According to EAM (force field), Mo<sub>2</sub>Ta<sub>3</sub>W in P4/mmm, No. 123 has an elastic stiffness constant C<sub>44</sub> of 105.3 GPa, a polycrystalline Poisson's ratio ν (Hill average) of 0.320, a longitudinal sound velocity v<sub>l</sub> (polycrystalline) of 4.785 km/s, a transverse wave speed c<sub>T</sub> in a polycrystalline solid of 2.461 km/s and a Θ<sub>D</sub> (elastic) of 320.7 K.

According to DFT-r2SCAN, Al<sub>2</sub>Ba<sub>3</sub>Ge<sub>4</sub> in C2/m, No. 12 (remark: doubtful: it includes the strain energy of another functional's geometry) has an enthalpy of formation of -0.61 eV atom⁻¹.

At the r²SCAN+SOC level, PdSbSr in I4<sub>1</sub>md, No. 109 (remark: doubtful: it includes the strain energy of another functional's geometry) shows an enthalpy of formation of -1.02 eV atom⁻¹.

At the DFT-PBEsol level, the (001) surface plane of PtSn<sub>2</sub> in P2<sub>1</sub>/c, No. 14 (12.0 Å film) shows a surface formation energy of 0.78 J m-2.

According to r²SCAN+D3(BJ), a sheet of Hf3TiS6Se2 in Cm (1 layer) has an electron affinity χ of 5.48 eV.

At the DFT-HSE06 level, the (001) surface plane of As<sub>2</sub>Ni<sub>4</sub>Yb in P4<sub>2</sub>/mnm, No. 136 (7.4 Å film) shows a mean density of states in a window of roughly ±0.2 eV centred on E<sub>F</sub> of 0.542 states/eV per atom.

According to DFT-PBEsol, a slab cut parallel to the (110) plane of AlAu<sub>2</sub> (about 10 Å thick, with Hg for the outermost Au) (remark: doubtful) has a mean density of states in a window of roughly ±0.2 eV centred on E<sub>F</sub> of 0.267 states/eV per atom.

According to PET-MAD-S 1.6 (machine-learned potential), a neutral vacancy on the zinc sublattice in Ir<sub>7</sub>Zn in Fm-3m, No. 225 (32-atom cell, Zn-rich) has a formation energy of 1.93 eV.

At the DFT-PBEsol level, a neutral Ga vacancy in Ta3GaC2 in P63/mmc (48-atom cell) shows a mean density of states in a window of roughly ±0.4 eV centred on E<sub>F</sub> of 0.329 states/eV per atom.

According to r²SCAN+SOC, Ag<sub>2</sub>GaGeSr in I4mm, No. 107 has a mean density of states in a window of roughly ±0.4 eV centred on E<sub>F</sub> of 0.379 states/eV per atom.

At the DFT-HSE06 level, the (10-10) surface plane of Pt<sub>7</sub>Rh<sub>2</sub> in P-31m, No. 162 (8.2 Å film) shows a calculated bandgap of 0.00 eV.

At the DFT-r2SCAN level, tungsten at the bismuth position in eulytite (Bi<sub>4</sub>O<sub>12</sub>Si<sub>3</sub>) (1 in 8) shows a lattice parameter along the a axis of 10.22 Å, a mean distance between the dopant and its 3 nearest neighbours of 2.022 Å and an atomic volume change ΔΩ/Ω<sub>0</sub> of -2.675 %.

At the DFT-HSE06 level, the (10-10) surface plane of Al<sub>3</sub>AuRh<sub>2</sub>Zr<sub>3</sub> in P-62m, No. 189 (12.5 Å film) shows a workfunction of 3.86 eV.

At the r²SCAN+D3(BJ) level, P substituting for Te (3-fold site) in Bi3Te2S in P-3m1 (1 in 16) shows a lattice parameter along the a axis of 4.302 Å, a lattice constant c of 23.76 Å, a mean distance between the dopant and its 3 nearest neighbours of 2.742 Å and an atomic volume change ΔΩ/Ω<sub>0</sub> of -1.273 %.

At the DFT-HSE06 level, nitrogen at the phosphorus position (site 2 of 5) in AlGa<sub>5</sub>P<sub>5</sub>Sb in Pmm2, No. 25 (1 in 20) shows a calculated largest gap near E<sub>F</sub> of 1.040 eV and a calculated gap between the highest occupied and lowest unoccupied levels of 1.040 eV.

According to DFT-HSE06, CrIrMnSi in F-43m, No. 216 (remark: doubtful: it includes the strain energy of another functional's geometry) has an enthalpy of formation of -0.39 eV atom⁻¹.